Simulation summary

Calculations on gaseous Cu(C5H2F7N2)2 (C5H2F7N2 has SMILES N=C(C(F)=C([NH-])C(F)(F)F)C(F)(F)F) (of the crystal in space group P-1, Z = 4 (primitive cell)) with rev-vdW-DF2 yield a lowest harmonic wavenumber of 16 cm-1. With RPBE//rev-vdW-DF2, we obtain for HI(ad) → H(ad) + I(ad) on the Si-terminated tetragonal WSi2(112) slab pre-dosed with 6.4 I per nm² (in-plane cell area 1.24 nm²) (remark: the surface itself rearranges) an activation barrier from the adsorbed reactant of 1.26 eV, a reverse activation barrier from the separately adsorbed products of 1.48 eV, an energy of the transition state relative to the gas-phase reactant of 1.32 eV and an energy of the transition state less that on the clean surface, both relative to the gas of 1.21 eV. Calculations on polar orthorhombic (Pca21) HfO2 with Sr on 6.25% of the cation sites and compensating vacancies on 3.12% of the O sites (clamped to the polar phase's (001) plane at 0% biaxial strain, in its own lowest orientation, one quasi-random Hf30Sr2O62 cell) with DFT (PBEsol) (remark: not checked against measurements) yield a shortest edge of the pseudocubic cell of 5.023 Å, a middle edge of the pseudocubic cell of 5.093 Å and a longest edge of the pseudocubic cell of 5.254 Å. Calculations on the surface reaction Si2H6(ads) → 2 SiH3(ads) on Si-terminated Mo3Si(110) with 3.7 N(CH3)2 per nm² coadsorbed (in-plane cell area 1.35 nm²) with harmonic transition-state theory on optB88-vdW//rev-vdW-DF2 (remark: the same calculation in rev-vdW-DF2 missed its lab check on clean surfaces' barriers; the layer rearranges into a higher form than its reference, and a lower one may exist; an adsorbate has partly split; an adsorbed state may be short-lived; the search may have missed a lower arrangement of the layer) yield a log10 of the forward rate constant in s⁻¹ (200 °C) of 10.5, a log10 of the forward rate constant in s⁻¹ (300 °C) of 10.9 and a log10 of the forward rate constant in s⁻¹ (400 °C) of 11.2. Calculations on N diffusion along the coincidence interface of Rh(111) with bcc Ta(110) (matched at 6:5 surface cells, rotated by 19.5°, Ta strained by -0.4% and -2.4%) with r2SCAN meta-GGA (remark: this method missed its lab check; an idealized interface; the defect probably lies lower away from the interface; a lower state lies just beyond the searched zone) yield an energy of the interstitial N above the most stable state of N there of 0.00 eV. With LAK on r2SCAN geometries, we obtain for an O atom (bonded to 4 In at 2.15 to 2.34 Å) in a-InGaO (In:Ga = 2:1) (defect-free, melt-quenched sample 7) (remark: such values missed their lab check; a learned potential made the glass) a quadrupole coupling C_Q of ¹⁷O of 1.48 MHz. Calculations on an O atom (bonded to 3 Hf at 2.00 to 2.18 Å; 2.4 Å from the defect's centre; 4.1 Å into the amorphous HfO2 from the interface) at an O vacancy (charge +1; spin moment 1 μB; 3.2 Å into the amorphous HfO2 from the interface) in a stack of 1L WS2 covered by amorphous HfO2 with PBEsol ΔSCF on HSE06+D3(BJ) geometries (remark: atoms' shifts narrowly missed their lab check; one small model of the interface) yield an initial-state part of the O 1s shift (relative to the same atom without the defect) of 0.51 eV and a final-state (screening) part of the O 1s shift (relative to the same atom without the defect) of -0.11 eV. Calculations on the complex formed by a N interstitial and an O interstitial in silicon-I (spin-polarized, total moment 1 μB at charge state 0 and 0 μB at charge state -1) with HISS + one-dimensional multiphonon theory with HSE06 coupling (remark: one charge is never the lowest (negative U); such values missed their lab check badly, and real capture can be far faster) yield a direct multiphonon capture cross-section at 300 K (electron capture at charge 0) of 6.5e-15 cm². Calculations on Zr-site Pt in baddeleyite (zirconium oxide) (total magnetic moment 1 μB for q = -3 and 0 μB for q = -4, metastable configuration at q = -4) with r2SCAN meta-GGA (remark: one charge is never the lowest (negative U); it has rearranged away from the named sites; from an extrapolated curve; such barriers missed their lab check, and real ones can be far lower) yield a Marcus capture barrier (electron capture at charge -3) of 0.19 eV. With RPBE on r2SCAN geometries, we obtain for Rh diffusion via vacancies in niobium disilicide in P6222 (on the Nb sublattice, in a pair with one Nb vacancy) (remark: the same calculation in r2SCAN missed its lab check; an upper bound) an activation energy of diffusion at a fixed vacancy concentration of 4.35 eV. With HSE06 on r2SCAN geometries, we obtain for an O atom (bonded to 1 In, 1 Ga and 1 Zn; 3.14 Å from the defect) at interstitial H (charge -1; as H on metal; nearest metals Zn at 1.6 Å, Zn at 1.8 Å, Zn at 3.0 Å, Zn at 3.6 Å and Ga at 3.7 Å) in amorphous InGaZnO_x (In/Ga/Zn molar ratio 3/1/2) (remark: such values missed their lab check; a learned potential made the glass; usually not the lowest form at this charge; includes a lasting rearrangement of the glass) a quadrupole coupling C_Q of ¹⁷O of 5.51 MHz. With HSE06 (partly with r2SCAN force constants) + T-matrix and Boltzmann transport, we obtain for Mg-site Pb in rock-salt magnesia (q = +2, defect density 1×10²⁰ cm⁻³, RTA at 300 K, without phonon-carrier scattering) (remark: the same calculation in r2SCAN missed its lab check on dopants that give free carriers; the defect's scattering is probably a little low) a phonon frequency (below which 50% of the heat is carried) of 6.8 THz and a phonon mean free path (below which 50% of the heat is carried) of 19 nm. Calculations on B diffusion along the Σ3 (110) twist grain boundary in bcc Mo with RPBE (remark: the same calculation in r2SCAN missed its lab check) yield a migration barrier of the interstitial B (along [1-12]) of 1.58 eV and a migration barrier of the interstitial B (along [1-1-1]) of 1.82 eV. With r2SCAN-D4//ωB97X-D3(BJ), we obtain for the product complex of the gas-phase ligand exchange PtF6 + SiH2Cl2 → PtClF5 + SiH2ClF (triplet) (remark: not checked against measurements; strong spin-orbit coupling is left out) an enthalpy at 298 K relative to the separated reactants of -131.5 kJ/mol. Calculations on a free-standing (001) film of 6 cation layers cut from polar orthorhombic (Pca21) ZrO2 (polar axis c, 1×2 cell, with 2 × (OH⁻ added on the positive face and H⁺ added on the negative face), doped with 2 Lu for Zr and 1 O vacancy per 53 Å² cell, dopants in the outermost cation layer at the polarization's positive face) with PBEsol on r2SCAN+rVV10 geometries (remark: not checked against measurements) yield a solution energy (taking up bixbyite Lu2O3 and giving off monoclinic ZrO2) of -0.038 eV per Lu. Calculations on As-site Sn in zinc-blende gallium(III) arsenide in F-43m (net charge: +1, unpaired electrons: 2, free-carrier scattering omitted) with PBEsol (partly with r2SCAN force constants) + T-matrix and Boltzmann transport (remark: the same calculation in r2SCAN missed its lab check on dopants that give free carriers; the defect's scattering is probably a little low; leaves out scattering by the defect's spin or reorientation; rough, as its electronic state depends on the k-points) yield a lattice thermal conductivity at 300 K (1e17 defects/cm³) of 35.9 W/(m K), a lattice thermal conductivity at 300 K (1e18 defects/cm³) of 35.4 W/(m K), a lattice thermal conductivity at 300 K (1e19 defects/cm³) of 32.1 W/(m K), a lattice thermal conductivity at 300 K (1e20 defects/cm³) of 21.4 W/(m K) and a lattice thermal conductivity at 300 K (1e21 defects/cm³) of 9.62 W/(m K). Calculations on Ga on Si's site next to Ge on Si's site in alpha-quartz SiO2 in P3221 (charge +1, spin 1, about C1 symmetry, nucleus: O with 2 Si at 1.59 to 1.64 Å, 4.88 Å from the atom with the most spin) with DD-PBE0 on HSE06 geometries yield an isotropic ¹⁷O hyperfine coupling a of -1.81 MHz, an axial ¹⁷O hyperfine coupling b (A∥ = a + 2b) of -4.45 MHz, a quadrupole coupling eQVzz/h of ¹⁷O of -5.28 MHz and a net spin on the atom (in its Voronoi cell) of 0.044 electrons. Calculations on the first intermediate in the aqueous cleavage of the Ti-N bond of Ti(OH)3-NH2 (a cluster model of the oxidised surface of a nitride of Ti) by HF2⁻ (3 further explicit waters, etchant at 1 mol/L, a path on which the metal first binds the new group; at this point: with the bond whole and a new group other than water on the metal) with B3LYP-D4/C-PCM yield an angle between the new bond and the bond to the leaving group of 86 degrees. With rev-vdW-DF2//r2SCAN+rVV10, we obtain for the ligand transfer F* + Al(CH3)3 → CH3* + AlF(CH3)2, which hands CH3 to a top Al atom (originally bonded to 2 O and 2 F; already with 2 CH3 in place of as many F) on fluorine-passivated α-Al2O3(0001) with 10.2 fluorine atoms per nm² (surface area of 1.37 nm² per cell) (remark: not checked against measurements; the starting surface has a lower form) an adsorption energy before reaction (negative if bound) of -0.89 eV and a reaction energy (from the separated reactants to the adsorbed products, before desorption) of 0.79 eV. Calculations on the complex formed by Al-site Be and a missing Al atom in wurtzite aluminum nitride (charge -1, spin 3/2, about Cs symmetry, nucleus: N with 3 Al at 1.85 to 1.86 Å, 3.47 Å from the atom with the most spin, mean of 2 alike) with r2SCAN on HSE06 geometries (remark: a state with opposed spins is lower; the ground state is unsure; in a test radical the isotropic part was over 25% off the all-electron value) yield an isotropic ¹⁴N hyperfine coupling a of 14.4 MHz and an axial ¹⁴N hyperfine coupling b (A∥ = a + 2b) of 8.42 MHz. Calculations on an O atom (bonded to 2 In and 1 Ga; 3.74 Å from the defect) at an O vacancy holding one H (charge -1; as H on metal; the missing O was bonded to 2 In and 1 Ga; nearest metals Ga at 1.5 Å, In at 1.8 Å, In at 2.3 Å, Ga at 3.0 Å and Ga at 3.3 Å) in a-InGaO (In:Ga = 1:1) with r2SCAN meta-GGA (remark: such values missed their lab check; a learned potential made the glass; it may ionize in a larger cell; metals trap two of the electrons, and in HSE06 such forms are almost never as stable as charge +1) yield a quadrupole coupling C_Q of ¹⁷O of 5.87 MHz and a field-gradient asymmetry η of 0.41. Calculations on a Zn atom (bonded to 4 O; 3.81 Å from the defect) at an O vacancy (charge +2; the missing O was bonded to 1 In and 3 Zn; nearest metals Zn at 2.4 Å, In at 2.4 Å, Zn at 2.5 Å, Zn at 2.7 Å and Zn at 2.9 Å) in a-InZnO (In:Zn = 1:3) with r2SCAN meta-GGA (remark: not checked against measurements; a learned potential made the glass; without the cell's charged background, about 0.2 eV higher per unit of positive charge; with the core hole its sign may differ) yield an initial-state Zn 1s binding-energy shift (relative to its element's mean in the defect-free film) of 0.13 eV and an initial-state Zn 1s binding-energy shift (relative to the same atom without the defect) of 0.14 eV. Calculations on the reaction HfCp(NH)Cl* → HfCpNCl* + H* on Hf/N-terminated HfN(100) with RPBE//rev-vdW-DF2 (remark: this method puts whole depositions too far uphill) yield a reaction energy (each species adsorbed separately) of 0.32 eV. With RPBE//rev-vdW-DF2, we obtain for the bond-breaking step that turns adsorbed CH4 into adsorbed CH3 plus hydrogen adatom on Si/Ti-terminated Ti5Si3(0001) (remark: not checked against measurements; the program warned about an electronic state) a reaction energy (each species adsorbed separately) of -1.42 eV.